Simulation summary

H-covered Si(001)-2×1 with unrebonded SB steps, reaction AsH3(g) + H* → AsH2* + H2(g) (exchange with a surface group; the two bonds swap partners) at a surface Si atom at a step's edge, 4.73 nm² cell; transition-state theory on ωB97M-V//r2SCAN+rVV10 (remark: not checked against measurements); log10(rate/s⁻¹) per free site from the gas at 1 Torr, 400 °C: -13.4; log10(rate/s⁻¹) per free site from the gas at 1 Torr, 600 °C: -9.6; log10(rate/s⁻¹) per free site from the gas at 1 Torr, 800 °C: -7.2; log10(rate/s⁻¹) per free site from the gas at 1 Torr, 1000 °C: -5.5; log10 k (s⁻¹) for barrier crossing from the adsorbed state, 400 °C: -5.9; log10 k (s⁻¹) for barrier crossing from the adsorbed state, 600 °C: -1.8